C on O's site with added H near the interface of amorphous SiO2 on amorphous InGaZnO4, 2.5 Å into the amorphous InGaZnO4 from interface 2 by HSE06 (remark: one site in one model; shallow levels aren't counted; the passivant doesn't stay bonded at the defect; includes a wider rearrangement of the stack; its depth differs with its charge) => stable charge state at the a-InGaZnO4 VBM 7 e, stable charge state at the CBM of amorphous InGaZnO4 -1 e